DFT results

Crystal	Space group	Theory	Result
tetragonal CuAl₃	P4/mmm, No. 123	WC	D(E) averaged from about 0.2 eV below to about 0.2 eV above E_F 0.330 states/eV per atom; mean Fermi velocity ⟨v_F⟩ 10.03 10⁵ m/s
trigonal Sn₂SSe₃	P3m1, No. 156	PBE+D3(BJ)	bulk elastic modulus 34 GPa
rhombohedral Hg₅SSe₄	R3m, No. 160	GGA-PBEsol	V/N 28.3 Å3/atom
tetragonal Cu₂TlTe₂	I4/mmm, No. 139	DFT-LDA	V/N 22.5 Å3/atom